formula & case & theory & remark & energy of the molecular precursor state relative to the gas-phase molecule plus the empty glass [eV] \\
\hline
amorphous organosilicate dielectric (SiCOH) with a CH2 bridge fraction of 0.25 (model composition Si32C16O48H32) & reaction Si-O + NH3 → Si-NH2 + H-O of one molecule with one Si-O bond, one representative site, d(Si–O) = 1.62 Å, ∠Si–O–Si = 136°, attacked Si bound to 4 O, leaving O to 2 Si & r2SCAN+rVV10 & not checked against measurements; the glass is a bond-switching model & -0.18 \\
non-crystalline SiO2 of normal mass density from a bond-switching simulation & reaction Si-O + NH3 → Si-NH2 + H-O of one molecule with one Si-O bond, one bond selected for low E_TS, r = 1.63 Å, CN(attacked Si) = 4 O, CN(leaving O) = 2 Si, θ(Si–O–Si) = 133° & r2SCAN on r2SCAN+rVV10 geometries & not checked against measurements; the glass is a bond-switching model; other bonds change too & -0.35 \\
amorphous Si4O5N2 network & reaction Si-N + H2O → Si-OH + H-N of one molecule with one Si-N bond, one representative 1.73 Å bond, attacked Si coordinated by 2 O and 2 N, leaving N by 3 Si at 107° and 129° to that bond & r2SCAN+rVV10 & not checked against measurements; a learned potential made the glass; other bonds change too & -0.63 \\
amorphous MgSiO3 & reaction Si-O + H2O → Si-OH + H-O of one molecule with one Si-O bond, at one 1.62 Å bond picked as typical, with the attacked Si bonded to 4 O, and the leaving O to 2 Si at an angle of 122° to the bond & r2SCAN on r2SCAN+rVV10 geometries & not checked against measurements; a learned potential made the glass; other bonds change too; the search is unsure in glasses with a metal & -0.68 \\